Simulation summary

Within HSE, wurtzite AlN doped with 16.7% La on the cation sites, with the dopants aligned in continuous columns along the c axis (stress-free, Al40La8N48 cell, single domain) (remark: not checked against measurements) is found to have a piezoelectric constant e33 of 0.93 C/m², a piezoelectric constant e31 of -0.50 C/m², a piezoelectric constant e15 of -0.53 C/m² and a piezoelectric constant e31,f of a clamped film of -0.75 C/m².

Within DFT-LDA, polar orthorhombic (Pca21) ZrO2 with Y on 6.25% of the cation sites, Si on 3.12% of the cation sites and compensating vacancies on 1.56% of the O sites (stress-free, one quasi-random Zr29Y2SiO63 cell, single domain, axis 1 the long one and 3 along the polarization as counted from fluorite) (remark: not checked against measurements; functionals disagree widely) is found to have a piezoelectric constant e33 of -0.96 C/m².

Pca2₁ HfO2 with 18.8% In on cation sites, compensated by vacancies on 4.69% of O sites (stress-free, one quasi-random Hf26In6O61 cell, single domain, axis 1 the long one and 3 along the polarization as counted from fluorite) was studied in HSE (remark: not checked against measurements; the polar phase is strongly distorted; functionals disagree widely), where its piezoelectric constant e33 equals 0.09 C/m².

Within DFT-LDA, La-doped wurtzite AlN with La on 33.3% of cation sites ((0001) film at +3% biaxial strain, one quasi-random Al32La16N48 cell, single domain) (remark: not checked against measurements) is found to have a piezoelectric constant e33 of 1.64 C/m², a piezoelectric constant e31 of -0.74 C/m², a piezoelectric constant e15 of -0.62 C/m² and a piezoelectric constant e31,f of a clamped film of -1.49 C/m².

wurtzite GaN with Lu on 33.3% of the cation sites ((0001) film at -3% biaxial strain, one quasi-random Ga32Lu16N48 cell, single domain) was studied in GGA-PBEsol (remark: not checked against measurements), where its piezoelectric constant e33 equals 0.83 C/m², its piezoelectric constant e31 equals -0.60 C/m², its piezoelectric constant e15 equals -0.49 C/m² and its piezoelectric constant e31,f of a clamped film equals -0.98 C/m².

polar o-phase HfO2 with Si replacing 12.5% of the cations plane by plane, in adjacent cation planes normal to its a axis (stress-free, Hf28Si4O64 cell, single domain, axis 1 the long one and 3 along the polarization as counted from fluorite) was studied in HSE (remark: not checked against measurements), where its piezoelectric constant e33 equals -1.13 C/m², its piezoelectric constant e31 equals -1.81 C/m², its piezoelectric constant e32 equals -1.17 C/m², its piezoelectric constant e15 equals -0.30 C/m² and its piezoelectric constant e24 equals 0.66 C/m².

Mg-doped wurtzite ZnO with Mg on 16.7% of cation sites ((0001) film at 0% biaxial strain, one quasi-random Zn40Mg8O48 cell, single domain) was studied in r²SCAN+rVV10 (remark: not checked against measurements), where its piezoelectric constant e33 equals 1.37 C/m², its piezoelectric constant e31 equals -0.66 C/m², its piezoelectric constant e15 equals -0.51 C/m² and its piezoelectric constant e31,f of a clamped film equals -1.41 C/m².

Within DFT-LDA, Sb-doped wurtzite GaN with Sb on 4.17% of cation sites (stress-free, one quasi-random Ga46Sb2N48 cell, single domain) (remark: not checked against measurements; functionals disagree widely) is found to have a piezoelectric constant e33 of 0.25 C/m².

Within HSE, magnesium- and molybdenum-codoped wurtzite AlN, with 37.5% and 12.5% of cation sites occupied, respectively (stress-free, one quasi-random Al24Mg18Mo6N48 cell, single domain) (remark: not checked against measurements; an electronic state is unsure) is found to have a piezoelectric constant e33 of 2.41 C/m², a piezoelectric constant e31 of -0.37 C/m², a piezoelectric constant e15 of -0.24 C/m² and a piezoelectric constant e31,f of a clamped film of -1.82 C/m².

Within HSE, Sc-doped wurtzite AlN with Sc on 27.1% of cation sites (stress-free, one quasi-random Al35Sc13N48 cell, single domain) is found to have a piezoelectric constant e33 of 2.26 C/m², a piezoelectric constant e31 of -0.71 C/m², a piezoelectric constant e15 of -0.26 C/m² and a piezoelectric constant e31,f of a clamped film of -1.95 C/m².

polar orthorhombic (Pca21) ZrO2 with Ce on 6.25% of the cation sites ((001) film at +1% biaxial strain, one quasi-random Zr30Ce2O64 cell, single domain, axis 1 the long one and 3 along the polarization as counted from fluorite) was studied in r²SCAN+rVV10 (remark: not checked against measurements), where its piezoelectric constant e33 equals -2.08 C/m², its piezoelectric constant e31 equals -2.23 C/m², its piezoelectric constant e32 equals -2.03 C/m², its piezoelectric constant e15 equals -0.35 C/m² and its piezoelectric constant e24 equals 0.66 C/m².

Pca2₁ ZrO2 with 6.25% Ga on cation sites, compensated by vacancies on 1.56% of O sites ((001) film at +3% biaxial strain, one quasi-random Zr30Ga2O63 cell, single domain, axis 1 the long one and 3 along the polarization as counted from fluorite) was studied in r²SCAN+rVV10 (remark: not checked against measurements; the polar phase is strongly distorted), where its piezoelectric constant e33 equals -2.15 C/m², its piezoelectric constant e31 equals -2.96 C/m², its piezoelectric constant e32 equals -2.08 C/m², its piezoelectric constant e15 equals -0.56 C/m² and its piezoelectric constant e24 equals 0.67 C/m².

Within DFT-LDA, Pca2₁ Hf0.5Zr0.5O2 with 6.25% Lu on cation sites, compensated by vacancies on 1.56% of O sites ((001) film at 0% biaxial strain, one quasi-random Hf15Zr15Lu2O63 cell, single domain, axis 1 the long one and 3 along the polarization as counted from fluorite) (remark: not checked against measurements) is found to have a piezoelectric constant e33 of -1.44 C/m², a piezoelectric constant e31 of -0.90 C/m², a piezoelectric constant e32 of -1.39 C/m², a piezoelectric constant e15 of -0.11 C/m² and a piezoelectric constant e24 of 0.72 C/m².

Within HSE, wurtzite GaN with Er on 50% of the cation sites (stress-free, one quasi-random Ga24Er24N48 cell, single domain) (remark: not checked against measurements) is found to have a piezoelectric constant e33 of 2.36 C/m², a piezoelectric constant e31 of -0.58 C/m², a piezoelectric constant e15 of -0.20 C/m² and a piezoelectric constant e31,f of a clamped film of -2.21 C/m².

Pca2₁ ZrO2 with 6.25% Tb on cation sites, compensated by vacancies on 1.56% of O sites (stress-free, one quasi-random Zr30Tb2O63 cell, single domain, axis 1 the long one and 3 along the polarization as counted from fluorite) was studied in r²SCAN+rVV10 (remark: not checked against measurements), where its piezoelectric constant e33 equals -1.24 C/m², its piezoelectric constant e31 equals -0.81 C/m², its piezoelectric constant e32 equals -1.68 C/m², its piezoelectric constant e15 equals -0.04 C/m² and its piezoelectric constant e24 equals 0.83 C/m².

gallium- and lutetium-codoped wurtzite AlN, with 4.17% and 4.17% of cation sites occupied, respectively (stress-free, one quasi-random Al44Ga2Lu2N48 cell, single domain) was studied in DFT-LDA (remark: not checked against measurements), where its piezoelectric constant e33 equals 1.66 C/m², its piezoelectric constant e31 equals -0.66 C/m², its piezoelectric constant e15 equals -0.36 C/m² and its piezoelectric constant e31,f of a clamped film equals -1.22 C/m².